Benchmark for TbBe13 (Fm-3c)

Density
- measured: 3.404 g/cm³ (X-ray density)
- calculated, r2SCAN: 3.46 g/cm³